DFT results

compound; case; functional; remark; passivation reaction energy (negative if exothermic) exchanging atoms with graphite and H2 molecules (Fermi level at mid-gap of 4H-SiC) [eV]; passivation reaction energy (negative if exothermic) from CH4, releasing 1/2 H2 (Fermi level at mid-gap of 4H-SiC) [eV]
three-Si-backbonded C dangling bond plus CH3 near the interface between SiO2 and the polar faces of 4H-SiC; distance from interface 2 0.9 Å, within 4H-SiC, (000-1) C-face in contact with SiO2; r2SCAN; "one site in one model; the site was built around H, so may be tight; a lower structure may be missing; its depth differs with its charge; not checked against measurements"; -1.16; 0.08